orthorhombic Cr₂Se₂ICl (Pmm2)
functional: r²SCAN+rVV10
density-of-states mass of the electrons: 2.41 mₑ
electron mass in the lightest direction: 0.21 mₑ
electron mass in the heaviest direction: 14.95 mₑ
electrons' distance to the next band at their edge: 0.27 eV
density-of-states mass of the holes: 0.68 mₑ
hole mass in the lightest direction: 0.26 mₑ

Sr3PbO4 (Fmm2)
functional: r2SCAN
density-of-states mass of the electrons: 1.41 mₑ
electron mass in the lightest direction: 0.804 mₑ
electron mass in the heaviest direction: 1.593 mₑ
electrons' distance to the next band at their edge: 0.22 eV
density-of-states mass of the holes: 0.913 mₑ
hole mass in the lightest direction: 0.322 mₑ